First-principles data

[r2SCAN+U] GdV0.5Al0.5O3 (Pnma), random-alloy phase: formation energy = -3.4 eV per atom